Compound; Space group; Case; Functional; Remark; Result
InGaPSb; P21/m; -; PBEsol; -; electronic density of states near the Fermi level (within about 0.2 eV) 0.343 states/eV per atom
Ta2Ni3Rh; R-3m; -; r2SCAN+rVV10; doubtful: the average over energy may be far from the value at the Fermi level itself, and can even change the other way; electronic density of states near the Fermi level (within about 0.2 eV) 1.116 states/eV per atom
W8Hg; I4/mmm; -; HSE06; -; electronic density of states near the Fermi level (within about 0.2 eV) 0.550 states/eV per atom
SrMgPt2Al; I-4m2; on the lattice of CaMgPt2Al; r2SCAN+SOC; -; electronic density of states near the Fermi level (within about 0.2 eV) 0.367 states/eV per atom
AuGeAs2; C2/m; -; HISS+SOC; -; "electronic density of states near the Fermi level (within about 0.2 eV) 0.232 states/eV per atom; mean carrier speed at the Fermi energy 10.97 10⁵ m/s"
ordered Si0.5Ge0.25Sn0.25; R3m; -; PBEsol; -; electronic density of states near the Fermi level (within about 0.2 eV) 0.082 states/eV per atom
TiSe; P-6m2; -; GFN1-xTB (tight binding); -; "electronic density of states near the Fermi level (within about 0.2 eV) 3.737 states/eV per atom; mean carrier speed at the Fermi energy 0.488 10⁵ m/s"
Sn7C3; Imm2; -; LDA; -; electronic density of states near the Fermi level (within about 0.2 eV) 0.244 states/eV per atom
CaZn2Si2; I4/mmm; -; PBEsol+D3; -; electronic density of states near the Fermi level (within about 0.2 eV) 0.212 states/eV per atom
BaP2; I41/amd; -; r2SCAN; doubtful; electronic density of states near the Fermi level (within about 0.2 eV) 0.287 states/eV per atom
NiAu2Zn; I-4m2; -; WC; -; "electronic density of states near the Fermi level (within about 0.2 eV) 0.375 states/eV per atom; mean carrier speed at the Fermi energy 7.128 10⁵ m/s"
TaN; P-62m; pressurized to 8 GPa; WC; -; electronic density of states near the Fermi level (within about 0.2 eV) 0.096 states/eV per atom
Ti2CO; I41/amd; -; PBEsol; -; "electronic density of states near the Fermi level (within about 0.2 eV) 0.379 states/eV per atom; modulus of rigidity (Hill average) 167.8 GPa; polycrystalline Young's modulus (Hill) 409.6 GPa; stiffness matrix element C11 572.0 GPa; stiffness matrix element C12 114.0 GPa; stiffness matrix element C13 104.6 GPa"
Nb2MnRu; Fm-3m; -; r2SCAN; doubtful; electronic density of states near the Fermi level (within about 0.2 eV) 0.729 states/eV per atom
L12 NiPt3; Pm-3m; -; WC; -; "electronic density of states near the Fermi level (within about 0.2 eV) 1.622 states/eV per atom; mean carrier speed at the Fermi energy 3.080 10⁵ m/s; spin polarization near the Fermi level -40.24 %; largest local spin magnetic moment μ_spin 0.657 μ_B"
MgTaRh2; P4/mmm; on the lattice of MgWRh2; optB86b-vdW; -; "electronic density of states near the Fermi level (within about 0.2 eV) 0.744 states/eV per atom; mean carrier speed at the Fermi energy 5.315 10⁵ m/s"